Calculations on monoclinic LaBi3Te6 in #11 with r2SCAN+rVV10 yield an average electron effective mass of 0.56 m_0.

With r2SCAN+rVV10, we obtain for orthorhombic ordered Hg0.5Cd0.5Se in #31 an average electron effective mass of 0.03 m_0.

Calculations on tetragonal RbNa2VS4 in #121 with r2SCAN+rVV10 yield an average electron effective mass of 1.40 m_0.

With r2SCAN+U, we obtain for orthorhombic Mn2AlO4 in #62 an average electron effective mass of 1.50 m_0.

With r2SCAN+rVV10, we obtain for monoclinic Na2CeSbTe4 in #10 an average electron effective mass of 0.30 m_0.

Calculations on monoclinic P2TeS8 in #12 with r2SCAN+rVV10 yield an average electron effective mass of 0.21 m_0.

Calculations on RbLiUCl6 in P-31c with r2SCAN+U yield an average electron effective mass of 43.00 m_0.

Calculations on TlTaOBr2Cl2 in C2 with r2SCAN+rVV10 yield an average electron effective mass of 0.96 m_0.

Calculations on monoclinic Tl3HoI6 in #5 with r2SCAN+rVV10 yield an average electron effective mass of 0.61 m_0.

Calculations on rhombohedral CdHf(BO3)2 in #148 with DFT (r2SCAN) yield an average electron effective mass of 0.60 m_0.

Calculations on monoclinic Ag2PdBr8 in #12 with r2SCAN+rVV10 yield an average electron effective mass of 1.70 m_0.

Calculations on orthorhombic LiBaAuSe2 in #67 with r2SCAN+rVV10 yield an average electron effective mass of 0.33 m_0.

Calculations on tetragonal Sr2AlO3F in #129 with DFT (r2SCAN) yield an average electron effective mass of 0.58 m_0.

Calculations on rhombohedral AlSiP in #160 with DFT (r2SCAN) yield an average electron effective mass of 0.35 m_0.

Calculations on KMgAlF6 in Imma with DFT (r2SCAN) yield an average electron effective mass of 0.59 m_0.

With r2SCAN+rVV10, we obtain for BaSrSn2Se4 in P2/m an average electron effective mass of 0.28 m_0.

Calculations on rhombohedral TiSn(BO3)2 in #148 with DFT (r2SCAN) yield an average electron effective mass of 4.70 m_0.

With DFT (r2SCAN), we obtain for monoclinic Cd2VO3(PO4) in #8 an average electron effective mass of 6.80 m_0.

Calculations on monoclinic CrBr2·2H2O in #12 with r2SCAN+U+rVV10 yield an average electron effective mass of 1.10 m_0.

Calculations on tetragonal NaHg2OsO4 in #119 with r2SCAN+rVV10 yield an average electron effective mass of 2.40 m_0.

With DFT (r2SCAN), we obtain for rhombohedral lanthanum lutetium oxide (LaLuO3) in #148 an average electron effective mass of 0.70 m_0.

With DFT (r2SCAN), we obtain for Cs3Rh2O4 in Cmcm an average electron effective mass of 1.50 m_0.

With r2SCAN+rVV10, we obtain for triclinic Hg(PF6)I in #1 an average electron effective mass of 0.48 m_0.

Calculations on HgCdTe2 in Cm with r2SCAN+rVV10 yield an average electron effective mass of 0.04 m_0.

With DFT (r2SCAN), we obtain for cubic Rb2SF6 in #225 an average electron effective mass of 1.70 m_0.

With DFT (r2SCAN), we obtain for monoclinic PdTeO4 in #14 an average electron effective mass of 0.66 m_0.

Calculations on triclinic C4H6N4O7 in #2 with r2SCAN+rVV10 yield an average electron effective mass of 23.00 m_0.

With r2SCAN+rVV10, we obtain for triclinic C10H7F3N2O2S in #2 an average electron effective mass of 17.00 m_0.

Calculations on monoclinic YbBrCl2 in #12 with r2SCAN+rVV10 yield an average electron effective mass of 16.00 m_0.

Calculations on trigonal Ra3Si6O12N2 in #147 with DFT (r2SCAN) yield an average electron effective mass of 0.42 m_0.

With r2SCAN+rVV10, we obtain for triclinic Tc(HF2)F4 in #2 an average electron effective mass of 30.00 m_0.

Calculations on monoclinic NaBa2Fe2N3 in #15 with DFT (r2SCAN) yield an average electron effective mass of 2.10 m_0.